First-principles data

r2SCAN meta-GGA predicts that Cd substituting for Hf (14-fold site) in AlHf$_3$N (#63) (1 in 18) has a substitutional energy of 2.7 eV.
DFT (PBEsol) gives Bi$_2$CuPt (#164) a DOS near E$_F$ (about ±0.4 eV) of 0.416 states/eV per atom.
HSE06 hybrid DFT predicts that Sc3SnS2 (C2/m) has a DOS near E$_F$ (about ±0.4 eV) of 0.472 states/eV per atom.
HSE12s gives the Mo$_3$Nb$_2$Ta(010) surface (#38) (9.6 Å film) a theoretical E$_{gap}$ of 0.0 eV.
HSE06 hybrid DFT predicts that the (110) surface of V2Pt (I4/mmm) (9.3 Å film) has an electron work function of 4.4 eV.
r2SCAN+D3(BJ) predicts that a sheet of Sb4SSeTe4 (Cm) (1 layer) has an average nearest-neighbor distance ⟨d$_{NN}$⟩ of 2.869 Å, a vertical distance between the top and bottom atoms of 7.316 Å, a cell length a of 4.156 Å and a cell parameter along the b axis of 7.208 Å.
HSE06 hybrid DFT gives a neutral vacant Pd site (site 1 of 5) in AuNbPd$_{14}$ (#123) (32-atom cell, from the pure elements) (remark: doubtful: it includes the strain energy of another functional's geometry) an energy of formation of 1.8 eV.
HISS gives GeRh$_2$ (#62) a DOS near E$_F$ (about ±0.4 eV) of 0.444 states/eV per atom.
MS1 gives the AgF$_6$V(100) surface (#12) (11.8 Å film) a theoretical direct band gap of 1.062 eV.
HSE06 hybrid DFT predicts that a freestanding sheet of MoSe$_8$TiZr$_2$ (#12) (1 layer) (remark: doubtful: it includes the strain energy of another functional's geometry) has a formation energy from the elements of -1.1 eV/atom.
r2SCAN meta-GGA gives the GeNb(001) surface (#198) (7.6 Å film) an E$_{surf}$ of 1.8 J m⁻².
DFT-LDA predicts that a neutral vacant Ca site in calcium sulfate (#88) (24-atom cell, from the pure elements) (remark: doubtful: it includes the strain energy of another functional's geometry) has an energy of formation of 11.1 eV.